[r²SCAN] Ca2Ni6Cu3Ag (Imm2), ε_[001] = -0.75%, uniaxial: density of states within about 0.4 eV of the Fermi energy = 0.930 states/eV per atom, elastic strain energy = 0.375 meV/atom, applied uniaxial stress (σ > 0 for tension) = -1.095 GPa